Cs<sub>2</sub>K<sub>2</sub>TeSe (#74) | PET-OMat-S (machine-learned potential) | transverse speed of sound in a polycrystal 1.172 km/s | elastic Debye temperature 109.8 K
SbAsN<sub>2</sub>O<sub>2</sub> (#1) | GGA-PBEsol | transverse speed of sound in a polycrystal 1.893 km/s | elastic Debye temperature 242.0 K
MgBeCd<sub>4</sub>Zn<sub>2</sub>Te<sub>8</sub> (#8) | MACE-MPA-0 (machine-learned potential) | transverse speed of sound in a polycrystal 1.692 km/s | elastic Debye temperature 176.4 K
CuAg<sub>2</sub>TaSSe<sub>3</sub> (#8) | r²SCAN | transverse speed of sound in a polycrystal 1.552 km/s | elastic Debye temperature 172.0 K
VMoIr<sub>10</sub> (#44) | SevenNet-0 (machine-learned potential) | transverse speed of sound in a polycrystal 1.912 km/s | elastic Debye temperature 264.1 K
ordered Sr<sub>2</sub>Al<sub>1.5</sub>Ga<sub>1.5</sub> (#38) | GGA-PBEsol | transverse speed of sound in a polycrystal 2.624 km/s | elastic Debye temperature 284.1 K
Al<sub>2</sub>Ga<sub>3</sub>Sb<sub>3</sub>Se<sub>3</sub> (#25) | PET-OMat-S (machine-learned potential) | transverse speed of sound in a polycrystal 2.078 km/s | elastic Debye temperature 222.3 K
SrCa<sub>4</sub>MgO<sub>6</sub> (#12) | SevenNet-l3i5+D3(BJ) (machine-learned potential) | transverse speed of sound in a polycrystal 4.271 km/s | elastic Debye temperature 590.1 K
MgZn<sub>3</sub>Cd<sub>6</sub>S<sub>2</sub>Te<sub>8</sub> (#1) | PET-MAD-S 1.6 (machine-learned potential) | transverse speed of sound in a polycrystal 1.741 km/s | elastic Debye temperature 185.8 K
Nb<sub>5</sub>WPtAl (#25) | PET-OMat-S (machine-learned potential) | transverse speed of sound in a polycrystal 2.607 km/s | elastic Debye temperature 336.2 K
Mo10WTiTa4 (Cmmm) | PET-OMat-S (machine-learned potential) | transverse speed of sound in a polycrystal 2.530 km/s | elastic Debye temperature 333.7 K
ThZrTiO6 (Cm) | GGA-PBEsol | transverse speed of sound in a polycrystal 3.059 km/s | elastic Debye temperature 427.6 K
Ni2Pd2Au3In2 (Cm) | r²SCAN | transverse speed of sound in a polycrystal 1.564 km/s | elastic Debye temperature 209.7 K
ZrTiFe4Zn40 (F-43m) | r²SCAN | transverse speed of sound in a polycrystal 2.937 km/s | elastic Debye temperature 403.6 K
CoRuCu<sub>16</sub> (#12) | MACE-MPA-0 (machine-learned potential) | transverse speed of sound in a polycrystal 2.372 km/s | elastic Debye temperature 345.0 K
La5NO2SeS3 (Cm) | SevenNet-0 (machine-learned potential) | transverse speed of sound in a polycrystal 2.372 km/s | elastic Debye temperature 278.3 K